Simulation summary

compound & space group & functional & remark & enthalpy of formation [eV atom⁻¹] \\
\hline
Sr6ZrO8 & Fm-3m & DFT-HSE06 & - & -3.01 \\
ordered ScSi0.5Ge0.5 & Amm2, No. 38 & PET-OMAD-S (machine-learned potential) & - & -0.91 \\
AlAgNiZr & P-6m2, No. 187 & OFR2 & doubtful: it includes the strain energy of another functional's geometry & -0.35 \\
VTaHfSi6 & P2, No. 3 & r2SCAN+D3(BJ) & - & -0.49 \\
ordered AlAs0.25Sb0.75 & I-42m, No. 121 & DFT (LDA) & - & -0.26 \\
SnCuTe2 & R-3m, No. 166 & mBEEF & doubtful: it includes the strain energy of another functional's geometry & -0.10 \\
Ga2Ag2MgSr & P-3m1, No. 164 & r2SCAN+SOC & - & -0.33 \\
CoCa3C4 & C2/m, No. 12 & DFT (LDA) & - & -0.03 \\